r2SCAN gives 1.5×10²¹ cm⁻³ Tl-doped Si3Ge (P-4m2 host, Si-site dopant fraction 4.17%) (chemically ordered alloy, neutral supercell dopants, site coordinated by 2 Si + 2 Ge, host r2SCAN lattice constants, mm2 site symmetry) (remark: not checked against measurements; another form is close in energy, and other methods may prefer it) a c-axis strain εc for an unconstrained cell of 0.667 %, a relative change in lattice parameter perpendicular to c at zero stress of 0.632 %, a dopant-induced linear strain normalized to dopant density of 4.27 Å³ and a computed bandgap variation arising from impurity-induced lattice strain alone of 0.041 eV.